Calculated properties

- rhombohedral antimony tritelluride (R-3m, No. 166), germanium substitutional on tellurium, on the 6c site with 3 Sb neighbours at a mean 3.00 Å: DD-RSH-CAM d_min(Ge–Sb), q = -2 2.79 angstrom, displacement of Ge from the lattice site in charge state -2 0.30 angstrom